[r2SCAN+rVV10] polar orthorhombic (Pca21) HfO2, (001) epitaxial film, in-plane biaxial strain +1%: volume per cation site = 33.57 Å³, mean polar displacement of the anions from their fluorite sites = 0.278 Å, mean in-plane stress (positive if tensile) = 4.8 GPa
[rev-vdW-DF2] elementary step CHCHCHC* → CHCHC* + CH* on the Ru/Si-terminated (110) surface of RuSi in the CsCl structure type (remark: not checked against measurements): reaction energy (each species adsorbed separately) = 0.31 eV